Computed values

Zn-for-Ti substitution at the (131) twin interface in TiSi₂ with the C54 structure, one solute per 0.73 nm² of boundary, lattice parameters ordered a < b < c | DFT (r2SCAN) (remark: not checked against measurements) | effect of solute on work of separation, per solute atom, Rice-Wang (positive = cohesion-enhancing, negative = embrittling), ground-state solute site on either fracture surface -1.87 eV | Δ(2γ_int), solute at its most stable site on either fracture surface -0.41 J/m² | free-surface segregation energy ΔE_seg^FS in TiSi₂, relative to the solute on a substitutional bulk site, for the most stable site on either fracture surface (negative = segregation favored) -2.54 eV
crystalline ZnSe (F-43m) containing 6.25 P_Se impurities per hundred Se sites (1.4×10²¹ cm⁻³), periodically doped with neutral impurities, r2SCAN cell parameters from before doping, excluding SOC | HSE06 on r²SCAN geometries (remark: not checked against measurements) | free-hole count per dopant 1 | calculated forbidden energy gap of the dopant-free host 2.377 eV
Ta₅N₆ (space group P6₃/mcm), Tiᵢ center | RPBE on r²SCAN geometries (remark: not checked against measurements) | dissolution energy of Ti, referenced to bulk Ti 0.04 eV
third transition state in the aqueous cleavage of the Ge-O bond of Ge(OH)3-OSiH3 (a cluster model of SiGe's oxide) by H3PO4, 2 further explicit waters, etchant at 1 mol/L, associative path; at this point: Ge-O breaks | ωB97M-V/SMD//B3LYP-D4 | Ge-O WBO (bond to leaving group) 0.17 | intrinsic atomic orbital (IAO) charge on the Ge center 1.77 e | intrinsic atomic orbital (IAO) charge of the departing oxygen -0.87 e
monoclinic ZrO₂ (space group P2₁/c), Sc_Zr-V_O associate, charge 0, spin 1/2, on the O site with 3 Zr at a mean 2.09 Å, about C1 symmetry, nucleus: O with 4 Zr at 2.11 to 2.28 Å, 4.97 Å from the atom with the most spin | PBEsol on HSE06 geometries (remark: the sign means little, as η is near 1) | ¹⁷O NQCC -0.68 MHz
elementary step SiH₃N(CH₃)₂* → SiH₂N(CH₃)₂* + H* on the Si termination of tetragonal MoSi₂(112) at 8.1 nm⁻² Cl precoverage, slab area 1.24 × 10⁻¹⁴ cm² per cell | rev-vdW-DF2 (remark: this method missed its lab check on clean surfaces' barriers; the surface itself rearranges; the layer has a lower arrangement that the search missed; the saddle has no imaginary mode on a rigid slab; may include a further rebuilding of the surface) | activation energy (E_a) relative to the adsorbed reactant state 1.50 eV
AlP (F-43m) with O replacing 1.56% of the P atoms (3.8×10²⁰ cm⁻³), periodically repeated neutral impurity with 3m point symmetry, at the pure host's r2SCAN lattice constants, SOC not included | DFT (r2SCAN) (remark: not checked against measurements) | doping-induced valence band edge shift (aligned at the host cores) -0.008 eV | spectral weight P_Km(k) of the valence band edge state 95 % | proportion of the VBM wavefunction residing on O 0.2 % | minority-minus-majority spin splitting of the valence band maximum (VBM) 0.004 eV | E_C(doped) − E_C(undoped) with the host cores aligned 0.010 eV | conduction-band-edge spectral weight after doping 86 %
hydroxylated hexagonal La₂O₃(0001) (10.0 OH/nm²), Al atom (in AlClHO; bonded to O and Cl, and to 2 O of the surface) of the adsorbed product of the step O-AlCl2* + H2O → O-AlCl(OH)* + HCl (earlier: AlCl3 monomer binds at O-H and loses Cl as HCl), θ = 0.83 nm⁻² | r²SCAN on r²SCAN+rVV10 geometries (remark: one of several forms of this termination; the surface is metastable, as it has a lower form; the product may have lower forms; a little less sure, as it converged slowly) | net Bader charge of the core-ionized aluminum atom, core-hole charge included 2.84 e | number of electrons gained by the adsorbate on core-hole formation from Bader analysis, which overestimates the charge transfer 0.32